## Al3As4In (No. 215), scandium dopant on an aluminum site (ScAl), ordered alloy
r2SCAN results
distance from the Sc atom to its nearest neighbour, As (charge 0): 2.62 Å
displacement of the Sc atom from the lattice site (charge 0): 0.01 Å